## NaAgInGaTe4 (I-4)
hybrid DFT (HSE06) results
average volume per atom: 34 Å³/atom